Calculated properties

| Compound | Symmetry | Method | g(EF) [per eV per atom] |
|---|---|---|---|
| CaCrZr2N4 | Cmcm | r2SCAN | 0.29 |